At the r2SCAN+rVV10 level, NiRuAl2 (space group #119) shows a volume of 12.8 Å³/atom.
According to r²SCAN, Mg2Pb2SnS5 (space group #160) (remark: without LO-TO splitting) has a highest zone-center phonon frequency of 325 cm-1.